According to r2SCAN, the Fe7Co (11-20) surface (space group P-6m2) (4.9 Å thin film) (remark: doubtful) has a N(E) within ~0.2 eV of EF of 2.081 states/eV per atom.
According to vdW-DF2, the InAl2NP2 (100) surface (space group Imm2) (5.6 Å thin film) (remark: doubtful: it includes the strain energy of another functional's geometry) has a specific surface energy of 1.01 J/m².
At the optB88-vdW level, a neutral Au vacancy in MgAu2O4 (space group C2/c) (28-atom cell) shows a total magnetic moment per cell of 3 μB and a largest local magnetic moment (spin contribution) of 0.533 μB.
At the LDA level, the (010) surface of MgVO3 (space group Cmcm) (20.3 Å film) shows an EA of 4.05 eV.
According to vdW-DF3-opt1, Y3CuZnAg (space group I4/mmm) (remark: doubtful: the k-mesh, or the interpolation on it, may be too coarse) has a ΔE_mix vs. P4/mmm Y3CuZn2 and P4/mmm Y3CuAg2 of 5.228 meV/atom.
At the r2SCAN level, the WZ AlAs (11-20) surface (6.0 Å thin film) shows a specific surface energy of 0.84 J/m².
According to r2SCAN, a neutral Sn-on-Ru antisite in Ru3Sn2S2 (space group R-3m) (28-atom cell) has a N(E) within ~0.4 eV of EF of 0.577 states/eV per atom.
According to PBEsol, Nb substituting for S in tavorite LiFeSO4F (space group P-1) (1 in 4) has a substitutional energy of -4.03 eV.
At the r2SCAN+rVV10 level, CoCu2Al (space group C2/m) (remark: doubtful: it includes the strain energy of another functional's geometry) shows a formation enthalpy of -0.09 eV/atom.
At the PBEsol level, the CoPt2Ni3 (10-10) surface (space group P-3m1) (4.6 Å thin film) shows a specific surface energy of 2.27 J/m².
At the HSE06 level, a silver dopant on a bismuth site in Ti6ZnBi (space group P-6m2) (1 out of 6) shows a substitutional energy of 1.14 eV.
At the OFR2 level, TiCr2Te6 (space group C2/m) shows a net spin moment of 0.57 μ_B/atom.
According to rev-vdW-DF2, a neutral vacant antimony site (site 4 of 4) in Sb2STe2 (space group Cm) (30-atom cell, μi = μi(pure element)) has a defect formation energy of 1.82 eV.
At the rev-vdW-DF2 level, the YScAu2Ge2 (11-20) surface (space group P3m1) (8.7 Å thin film) shows a N(E) within ~0.2 eV of EF of 0.311 states/eV per atom.
At the HSE06+D3 level, an ultrathin sheet of ordered GaTe0.375Se0.625 (space group Cm) (1-layer) shows a calculated minimum direct band gap of 2.327 eV.
According to r2SCAN, a neutral vacant scandium site in MgSc2In (space group Pmmm) (32-atom supercell) has a N(E) within ~0.4 eV of EF of 0.856 states/eV per atom.